Simulation summary

Formula & Symmetry & Functional & Remark & Result \\
\hline
Ni3Cr4NbO12 & P1 & r2SCAN+U & the magnetic order is undecided & largest atomic moment 2.47 μB; magnetisation 0.29 T; lead of parallel spins over the best other order -35.8 meV per magnetic atom \\
MnIrGa2 & I4/mmm & PBEsol & - & largest atomic moment 2.88 μB; magnetisation 0.00 T; size of the spin polarisation at Fermi level 0.00 %; lead of parallel spins over the best other order -172 meV per magnetic atom \\
rhombohedral FeRh$_3$Bi$_{12}$ & R$\bar{3}$, no. 148 & r2SCAN+rVV10 & - & largest atomic moment 2.02 μB; magnetisation 0.00 T; size of the spin polarisation at Fermi level 0.00 %; lead of parallel spins over the best other order -8 meV per magnetic atom \\
TiV2O6 & Fdd2 & r2SCAN+U & - & largest atomic moment 0.80 μB; magnetisation 0.23 T \\
orthorhombic Ca$_2$YP & Pnma, no. 62 & r2SCAN & - & largest atomic moment 0.32 μB; magnetisation 0.00 T; size of the spin polarisation at Fermi level 0.00 %; lead of parallel spins over the best other order -52 meV per magnetic atom \\
orthorhombic Hg$_2$MnF$_6$ & Pca2$_1$, no. 29 & r2SCAN+U+rVV10 & the magnetic order is undecided & largest atomic moment 4.21 μB; magnetisation 0.00 T; size of the spin polarisation at Fermi level 0.00 %; lead of parallel spins over the best other order -10 meV per magnetic atom \\
trigonal Cu$_{15}$Fe$_3$Sc$_{15}$GaAlTiO$_{38}$N & P3, no. 143 & r2SCAN+U & - & largest atomic moment 3.71 μB; magnetisation 0.00 T; lead of parallel spins over the best other order -340 meV per magnetic atom \\
trigonal Fe$_2$CuGe & P$\bar{3}$m1, no. 164 & r2SCAN & - & largest atomic moment 2.71 μB; magnetisation 1.16 T; size of the spin polarisation at Fermi level 5 %; lead of parallel spins over the best other order 21 meV per magnetic atom \\
Pb2IrO4 & P42/mbc & r2SCAN & - & largest atomic moment 0.32 μB; magnetisation 0.00 T; size of the spin polarisation at Fermi level 0.00 %; lead of parallel spins over the best other order -9.3 meV per magnetic atom \\
V5Sn2Sb & I4/mcm & r2SCAN & - & largest atomic moment 2.21 μB; magnetisation 0.00 T; size of the spin polarisation at Fermi level 0.00 % \\
Mn3Ag & Cmcm & r2SCAN & - & largest atomic moment 4.13 μB; magnetisation 0.71 T; size of the spin polarisation at Fermi level 2 %; lead of parallel spins over the best other order -101 meV per magnetic atom \\
CuFeNbO6 & Pmmm & r2SCAN+U & - & largest atomic moment 3.82 μB; magnetisation 0.00 T; size of the spin polarisation at Fermi level 91 %; lead of parallel spins over the best other order -13 meV per magnetic atom \\